## WMoS2Te2 (P-6m2)
r2SCAN+rVV10 results
lowest zone-centre optic mode frequency (negative when imaginary): 24.26 cm⁻¹

## orthorhombic TiMo₃ (Cmmm, orthorhombic)
PBE results
lowest zone-centre optic mode frequency (negative when imaginary): 107.8 cm⁻¹

## Zr2AgCu3 (P3m1)
SevenNet-0 (machine-learned potential) results
lowest zone-centre optic mode frequency (negative when imaginary): 45.07 cm⁻¹

## orthorhombic ScTaCdAs (Pmmn, orthorhombic)
PET-OMAD-S (machine-learned potential) results
lowest zone-centre optic mode frequency (negative when imaginary): -62.71 cm⁻¹

## trigonal SnSi₅C₄Ge₂ (P3m1, trigonal)
PET-OMat-S (machine-learned potential) results
lowest zone-centre optic mode frequency (negative when imaginary): 44.82 cm⁻¹

## rhombohedral AlB₄N₄P (R3m, rhombohedral)
MACE-MPA-0 (machine-learned potential) results
lowest zone-centre optic mode frequency (negative when imaginary): 138.6 cm⁻¹

## Cs4SeS4 (P-43m)
PET-MAD-S 1.6 (machine-learned potential) results
lowest zone-centre optic mode frequency (negative when imaginary): 34.85 cm⁻¹

## FeB-type titanium monosilicide, uniaxial [010] strain of +1%
PBEsol results
lowest zone-centre optic mode frequency (negative when imaginary): 171.7 cm⁻¹

## hexagonal In₂GaAlO₆ (P6̄m2, hexagonal), uniaxial [0001] strain of +0.8%
PBE results
lowest zone-centre optic mode frequency (negative when imaginary): 84.54 cm⁻¹
average high-frequency dielectric constant: 4.301
zero-frequency electronic refractive index (directional average): 2.074

## tetragonal mercury difluoride (HgF₂) (P4₂/mnm, tetragonal)
PBEsol results
lowest zone-centre optic mode frequency (negative when imaginary): 37.07 cm⁻¹

## cubic ZnCd₃Te₄ (P4̄3m, cubic), uniaxial [110] strain of -3.6%
PBE+D3(BJ) results
lowest zone-centre optic mode frequency (negative when imaginary): 27.70 cm⁻¹

## 1T-Li₂MnO₂, uniaxially strained by +1.5% along [0001], zero transverse strain
SevenNet-l3i5 (machine-learned potential) results
lowest zone-centre optic mode frequency (negative when imaginary): 187.9 cm⁻¹